Calculated properties

At the r2SCAN+SOC level, BaMg2Ag4Zn (R-3m) (remark: doubtful: it includes the strain energy of another functional's geometry) shows a formation energy per atom of -0.13 eV per atom.